Calculated properties

With r2SCAN, we obtain for amorphous W₅₂B₄₀Hf₈ (remark: a learned potential made the glass) a harmonic specific heat at 500 K of 0.199 J g⁻¹ K⁻¹ and a harmonic specific heat at 600 K of 0.205 J g⁻¹ K⁻¹.